First-principles data

Sc2PdCu2 (I4/mmm) | DFT-r2SCAN | volume: 16.1 Å3/atom
ScCoAl (P-62m) | DFT-r2SCAN | volume: 15.6 Å3/atom
ScTi2AlN (P4/mmm) | DFT-r2SCAN | volume: 14.9 Å3/atom
MgPu2O8 (C2/m) | DFT-r2SCAN | volume: 12.8 Å3/atom
ScIr2Sn2 (Pmmn) | DFT-r2SCAN | volume: 19.3 Å3/atom
Ca2AuTe (Cmcm) | r2SCAN+rVV10 | volume: 28.7 Å3/atom
Cs2MgBe2Se4 (C2/m) | r2SCAN+rVV10 | volume: 25.1 Å3/atom
Mg2PuN3 (Pnma) | DFT-r2SCAN | volume: 11.9 Å3/atom